{"formula": "ZnYAsO", "sg": "No. 166", "case": "neutral As vacancy, supercell size: 32 atoms", "xc": "DFT (r2SCAN)", "remark": "doubtful: the moment doesn't fit the electron count, so bands are partly filled on this k-mesh", "total spin magnetic moment of the cell [μ_B]": 0.556, "largest atomic spin magnetic moment [μ_B]": 0.050}
{"formula": "Tl₃NaBr₄", "sg": "No. 65", "case": "Te at the Br position (next to 2 Na and 4 Tl), 12.5% Te-doped", "xc": "DFT (r2SCAN)", "remark": "doubtful: the moment doesn't fit the electron count, so bands are partly filled on this k-mesh", "total spin magnetic moment of the cell [μ_B]": 0.592, "largest atomic spin magnetic moment [μ_B]": 0.253}
{"formula": "spinel Ni₂GeO₄", "case": "Br at the O position, 1 of 16 replaced", "xc": "DFT (PBEsol)", "total spin magnetic moment of the cell [μ_B]": 15.04, "largest atomic spin magnetic moment [μ_B]": 1.545}
{"formula": "SrHfO3", "sg": "Cmcm", "case": "Rh substituting for Sr (4-fold site), 1 in 8", "xc": "r²SCAN+D3(BJ)-ATM", "total spin magnetic moment of the cell [μ_B]": 3, "largest atomic spin magnetic moment [μ_B]": 2.206}
{"formula": "stannite Cu2HgSnSe4", "sg": "I-42m", "case": "Ta substituting for Sn, 1 in 4", "xc": "rMS-RPBEl", "remark": "doubtful", "total spin magnetic moment of the cell [μ_B]": 0.479, "largest atomic spin magnetic moment [μ_B]": 0.219}
{"formula": "Mn3Al9Si", "sg": "P63/mmc", "case": "Zn substituting for Al (13-fold site), 1 in 18", "xc": "SOGGA11", "remark": "doubtful", "total spin magnetic moment of the cell [μ_B]": 0.003, "largest atomic spin magnetic moment [μ_B]": 0.002}
{"formula": "HfSnGe₂O₇", "sg": "No. 5", "case": "Ga at the Ge position, 16.7% Ga-doped", "xc": "DFT (r2SCAN)", "total spin magnetic moment of the cell [μ_B]": 1, "largest atomic spin magnetic moment [μ_B]": 0.213}
{"formula": "Ni₃PtO₆", "sg": "No. 146", "case": "neutral Pt on the Ni site (site 3 of 3), supercell size: 40 atoms", "xc": "DFT (PBEsol)", "total spin magnetic moment of the cell [μ_B]": 0.000, "largest atomic spin magnetic moment [μ_B]": 1.301}